DFT results

compound; space group; functional; mean atomic volume [A^3/atom]
As4GaIn2Sb; I-4; PET-OMAD-S (machine-learned potential); 28.2